First-principles data

We ran r2SCAN+rVV10 on tetragonal Zn₂In₂Se₃S (space group P4/mmm, no. 123) (remark: doubtful: the cell and its end members may not have kept one structure) and found that its mixing enthalpy with respect to Pm-3m In₄Se₃S and Pm-3m Zn₄Se₃S is 10.45 meV atom⁻¹.
We ran PBE on CdZnS2 (space group R3m) and found that its unit-cell parameter a is 4.009 Å, its c-axis length is 19.86 Å, its density is 4.359 g/cc, its mean nearest-neighbour (NN) spacing is 2.409 Å and its minimum nearest-neighbour distance is 2.345 Å.
When a neutral sulfur-site vacancy in a sheet of hafnium(IV) sulfide (HfS₂) (36-atom cell) is calculated with LDA, the work function is 5.2 eV.
When the (010) monoclinic ordered InAs₀.₅Sb₀.₅ surface (space group Cm, no. 8) (8.5 Å film) is calculated with PBE, the D(E) averaged from about 0.2 eV below to about 0.2 eV above E_F is 0.433 states/eV per atom.
When monoclinic HfGe₅N₄O₆ (space group Cm, no. 8) is calculated with LDA (remark: doubtful: it includes the strain energy of another functional's geometry), the formation enthalpy is -1.4 eV/atom.
When indium incorporated on the silicon sublattice (site 1 of 7) in trigonal ordered Sn₀.₁₂₅Si₀.₈₇₅ (space group P3m1, no. 156) (1 in 28) is calculated with vdW-DF-cx (remark: doubtful: it includes the strain energy of another functional's geometry), the substitution energy is 0.9 eV.
When cubic Cd₇Ag (space group Fm-3m, no. 225) is calculated with SCAN, the D(E) averaged from about 0.4 eV below to about 0.4 eV above E_F is 0.351 states/eV per atom.
We ran PET-OMat-S (machine-learned potential) on rhombohedral yttrium monochloride (YCl) (space group R-3m, no. 166) (remark: doubtful: it includes the strain energy of another functional's geometry) and found that its formation enthalpy is -1.6 eV/atom.